Calculated properties

cubic Ir (Fm3̄m, No. 225), freestanding 1.11 nm thick membrane with (111) surface orientation, made, thickness of 5 atomic planes; RPBE on rescaled r2SCAN geometries (remark: this method missed its lab check on elements' work functions); work function: 5.38 eV
PF₃* on Al/Ru-terminated RuAl(110), in-plane cell area 1.01 nm²; rev-vdW-DF2; work function (3.9 per nm²): 5.86 eV; mean Bader charge per adsorbate (3.9 per nm²): -0.09 e; work function (4.9 per nm²): 5.92 eV; mean Bader charge per adsorbate (4.9 per nm²): -0.10 e; work function (5.9 per nm²): 5.98 eV; mean Bader charge per adsorbate (5.9 per nm²): -0.11 e
tetragonal CuAl₂ (I4/mcm, No. 140), freestanding 1.84 nm thick membrane with (110) surface orientation, made, atomic layers: 17, termination: Al on both faces, as-cut spacing to next Al layer: 1.35 Å, adsorbate: ordered N on top face, coverage: 4.9 atoms/nm²; PBEsol on rescaled r2SCAN geometries (remark: this method missed its lab check on elements' work functions); work function (mean of the top and bottom faces): 4.48 eV
pseudomorphic Cu/Ir(110), 2 atomic layers; r2SCAN+rVV10; work function: 4.11 eV; shortest distance from the first layer to substrate Ir: 2.66 Å; Bader charge per atom of the first layer: 0.16 e; magnitude of the top layer's Hirshfeld spin moment per atom: 0.00 μB; top layer's d-band centre relative to the Fermi level: -2.33 eV
one Ni atom on free-standing monolayer 1H-NbS2 with one S vacancy in the upper face, where it lands from above, in a periodic sheet of 47 atoms; rev-vdW-DF2; work function (on the atom's side): 5.98 eV
Rh (Fm-3m), free-standing 1.06 nm diameter [111] nanowire, 42 atoms per repeat; r2SCAN (remark: this method missed its lab check on elements' work functions; magnetic here, unlike the bulk, perhaps spuriously); work function: 4.50 eV
one Nb atom on free-standing monolayer graphene with three missing atoms forming a trivacancy, adsorbed state, 69-atom supercell of the sheet; r2SCAN+rVV10; work function (on the atom's side): 4.44 eV
CN-covered Ru/Si-terminated RuSi(110) in the CsCl structure, in-plane cell area 0.97 nm²; rev-vdW-DF2; work function (1.0 per nm²): 5.67 eV; mean Bader charge per adsorbate (1.0 per nm²): -0.61 e; work function (3.1 per nm²): 6.58 eV; mean Bader charge per adsorbate (3.1 per nm²): -0.57 e; work function (4.1 per nm²): 6.93 eV; mean Bader charge per adsorbate (4.1 per nm²): -0.56 e
tetragonal MoSi₂ (I4/mmm, No. 139), freestanding 1.13 nm thick membrane with (110) surface orientation, made, thickness of 5 atomic planes; PBEsol on rescaled r2SCAN geometries (remark: this method missed its lab check on elements' work functions); work function: 4.23 eV
Co (P63/mmc), free-standing 0.74 nm thick (11-20) film, 6 atomic layers; r2SCAN on rescaled PBEsol geometries (remark: this method missed its lab check on elements' work functions); work function: 4.45 eV
bare TiN(100) following hydrogen adsorption, 8.4 × 10¹⁴ cm⁻² H added, surface area of 0.71 nm² per cell; RPBE//r2SCAN+rVV10 (remark: a rebuilt layer, which a real surface needn't reach); work function: 3.26 eV; change in work function from the unmodified surface: 0.62 eV
bare Mo(110) slab, inhibitor layer of pyridine (bound by pyridine → C5H4N* + ½ H2), 1.54 nm² slab cell, inhibitor loading 0.7 molecules/nm²; r2SCAN+rVV10; work function: 4.41 eV
pseudomorphic Pd on Ru(0001), 2 monolayers; r2SCAN+rVV10; work function: 5.37 eV; shortest distance from the first layer to substrate Ru: 2.73 Å; Bader charge per atom of the first layer: -0.05 e; magnitude of the top layer's Hirshfeld spin moment per atom: 0.00 μB; top layer's d-band centre relative to the Fermi level: -1.95 eV
hexagonal Ru (P6₃/mmc, No. 194), freestanding 0.7 nm thick membrane with (101̄0) surface orientation, made, atomic layers: 6, termination: Ru on both faces, cut 0.78 Å above the adjacent layer, top-face adsorbate: ordered H, 8.7 at./nm²; r2SCAN (remark: this method missed its lab check on elements' work functions; magnetic here, unlike the bulk, perhaps spuriously); work function (mean of the top and bottom faces): 5.13 eV
Al-terminated Ni₂Al₃(101̄1) with an adlayer of I atoms, in-plane cell area 1.21 nm²; rev-vdW-DF2; work function (3.3 per nm²): 4.57 eV; mean Bader charge per adsorbate (3.3 per nm²): -0.71 e; work function (4.1 per nm²): 4.66 eV; mean Bader charge per adsorbate (4.1 per nm²): -0.69 e; work function (5.0 per nm²): 4.70 eV; mean Bader charge per adsorbate (5.0 per nm²): -0.68 e
pseudomorphic Pb on Mg(0001), 1 monolayer; r2SCAN+rVV10; work function: 3.88 eV; shortest distance from the first layer to substrate Mg: 3.22 Å; magnitude of the top layer's Hirshfeld spin moment per atom: 0.00 μB
pseudomorphic Nb on bare Ta-terminated theta-TaN(0001), 2 atomic layers; r2SCAN+rVV10 (remark: the slab's magnetism may be an artefact); work function: 4.71 eV; shortest distance from the first layer to substrate Ta: 2.84 Å; Bader charge per atom of the first layer: 0.16 e; magnitude of the top layer's Hirshfeld spin moment per atom: 0.00 μB; top layer's d-band centre relative to the Fermi level: 0.89 eV
cubic ZrN (Fm3̄m, No. 225), freestanding 0.69 nm thick membrane with (100) surface orientation, made, thickness of 3 atomic planes; r2SCAN (remark: this method missed its lab check on elements' work functions); work function: 2.10 eV
hexagonal MoP (P6̄m2, No. 187), freestanding 0.8 nm thick membrane with (0001) surface orientation, made, thickness 5 atomic layers, two Mo-terminated surfaces, plus an ordered top-side H adlayer, areal density 5.5 at./nm²; PBEsol on rescaled r2SCAN geometries (remark: this method missed its lab check on elements' work functions); work function (mean of the top and bottom faces): 4.19 eV
pseudomorphic Ru/V(100), coverage of 1 monolayer; r2SCAN+rVV10 (remark: the slab's magnetism may be an artefact); work function: 4.11 eV; shortest distance from the first layer to substrate V: 2.45 Å; Bader charge per atom of the first layer: -0.86 e; magnitude of the top layer's Hirshfeld spin moment per atom: 0.01 μB; top layer's d-band centre relative to the Fermi level: -1.38 eV
cubic Pt (Fm3̄m, No. 225), freestanding 3.05 nm thick membrane with (110) surface orientation, made, thickness of 22 atomic planes; PBEsol (remark: this method missed its lab check on elements' work functions); work function: 5.41 eV
adlayer of Cp on Si-terminated TiSi(210) (axes b < c < a), in-plane cell area 0.97 nm²; rev-vdW-DF2; work function (1.0 per nm²): 4.22 eV; mean Bader charge per adsorbate (1.0 per nm²): -0.45 e
an adlayer of atomic F on Si-terminated PtSi(011) (axes b < a < c), 1.58 nm² cell; rev-vdW-DF2 (remark: the surface itself rearranges; lies above a mixture of thinner and denser layers in rev-vdW-DF2; may be far too high, as forms that rebuild the surface were set aside); work function (7.6 per nm²): 6.51 eV; mean Bader charge per adsorbate (7.6 per nm²): -0.84 e
CH* on Co/Si-terminated CoSi(100), in-plane cell area 1.17 nm²; rev-vdW-DF2; work function (0.9 per nm²): 4.69 eV; mean Bader charge per adsorbate (0.9 per nm²): -1.59 e; work function (3.4 per nm²): 4.39 eV; mean Bader charge per adsorbate (3.4 per nm²): -1.57 e; work function (5.1 per nm²): 4.19 eV; mean Bader charge per adsorbate (5.1 per nm²): -1.57 e